{"compound": "SrHf(BO₃)₂", "space_group": "P3̄1c, No. 163", "method": "DD-r2SCANH with spin-orbit coupling", "DD-r²SCANH Eg(min. direct) − Eg(fundamental) [eV]": 0.06}
{"compound": "YSI", "space_group": "Pmmn, No. 59", "method": "DD-r2SCANH with spin-orbit coupling", "DD-r²SCANH Eg(min. direct) − Eg(fundamental) [eV]": 0.00}
{"compound": "Ta2O5", "space_group": "I41/amd", "method": "DD-r2SCANH with spin-orbit coupling", "DD-r²SCANH Eg(min. direct) − Eg(fundamental) [eV]": 0.46}
{"compound": "ordered MgSe₀.₂S₀.₈", "space_group": "R3̄m, No. 166", "method": "DD-r2SCANH with spin-orbit coupling", "DD-r²SCANH Eg(min. direct) − Eg(fundamental) [eV]": 1.07}
{"compound": "LaTiSbO₆", "space_group": "P312, No. 149", "method": "DD-r2SCANH with spin-orbit coupling", "DD-r²SCANH Eg(min. direct) − Eg(fundamental) [eV]": 0.14}
{"compound": "Mg₂WTe₂Cl₄", "space_group": "R3m, No. 160", "method": "DD-r2SCANH with spin-orbit coupling", "DD-r²SCANH Eg(min. direct) − Eg(fundamental) [eV]": 0.00}
{"compound": "ScAl(OH)₆", "space_group": "R3̄, No. 148", "method": "DD-r2SCANH", "DD-r²SCANH Eg(min. direct) − Eg(fundamental) [eV]": 0.24}
{"compound": "AgO", "space_group": "P2₁/c, No. 14", "method": "DD-r2SCANH with spin-orbit coupling", "DD-r²SCANH Eg(min. direct) − Eg(fundamental) [eV]": 0.25}
{"compound": "Li₂Al₂SeS₃", "space_group": "Pc, No. 7", "method": "DD-r2SCANH with spin-orbit coupling", "DD-r²SCANH Eg(min. direct) − Eg(fundamental) [eV]": 0.04}
{"compound": "Tl₃AlF₆", "space_group": "I4/mmm, No. 139", "method": "DD-r2SCANH with spin-orbit coupling", "DD-r²SCANH Eg(min. direct) − Eg(fundamental) [eV]": 0.54}
{"compound": "BaLu₂O₄", "space_group": "Cmcm, No. 63", "method": "DD-r2SCANH with spin-orbit coupling", "DD-r²SCANH Eg(min. direct) − Eg(fundamental) [eV]": 0.00}
{"compound": "KB2H7", "space_group": "Pbca", "method": "DD-r2SCANH", "DD-r²SCANH Eg(min. direct) − Eg(fundamental) [eV]": 0.05}